Within r²SCAN, LaRh2Si (Cmcm) is found to have a Fermi velocity (RMS average) of 4.33 10⁵ m/s.
CaRhP (#62) was studied in r²SCAN, where its Fermi velocity (RMS average) equals 3.80 10⁵ m/s.
Within r²SCAN, Zr3P (#82) is found to have a Fermi velocity (RMS average) of 1.66 10⁵ m/s.
Within r²SCAN, Pd2B (#58) is found to have a Fermi velocity (RMS average) of 8.06 10⁵ m/s and a plasma frequency anisotropy ωp,mid/ωp,min of 1.4.
Within r²SCAN, Nb3Ni2Rh4B6 (#1) is found to have a Fermi velocity (RMS average) of 2.25 10⁵ m/s.
Fe8C (I4/mmm) was studied in r²SCAN, where its Fermi velocity (RMS average) equals 4.26 10⁵ m/s and its difference in squared plasma frequency (majority spin minus minority spin) equals 9.1 eV².
RaBa3N (Cmcm) was studied in r²SCAN, where its Fermi velocity (RMS average) equals 2.28 10⁵ m/s.
Within r²SCAN, Ti2NiN (Cmcm) is found to have a Fermi velocity (RMS average) of 2.63 10⁵ m/s and a largest plasma frequency divided by the smallest of 1.19.
Within r²SCAN, Mn3ZnN antiperovskite is found to have a Fermi velocity (RMS average) of 2.15 10⁵ m/s.
Within r²SCAN, Sc2B3 (#166) is found to have a Fermi velocity (RMS average) of 4.28 10⁵ m/s and a plasma frequency anisotropy ωp,mid/ωp,min of 1.4.
Within r²SCAN, TaRe2 (#164) is found to have a Fermi velocity (RMS average) of 7.38 10⁵ m/s.
Within r²SCAN, ThIn (#63) is found to have a Fermi velocity (RMS average) of 3.75 10⁵ m/s.
Within r²SCAN, YIrB2 (#62) is found to have a Fermi velocity (RMS average) of 2.59 10⁵ m/s.
Within r²SCAN, Y3Zn4Te (R-3m) is found to have a Fermi velocity (RMS average) of 4.03 10⁵ m/s and a plasma frequency anisotropy ωp,mid/ωp,min of 1.4.
Within r²SCAN, antiperovskite Fe3PtN is found to have a Fermi velocity (RMS average) of 3.25 10⁵ m/s and a difference in squared plasma frequency (majority spin minus minority spin) of -4.3 eV².
Fe3GaH (#221) was studied in r²SCAN, where its Fermi velocity (RMS average) equals 5.60 10⁵ m/s and its difference in squared plasma frequency (majority spin minus minority spin) equals 17.8 eV².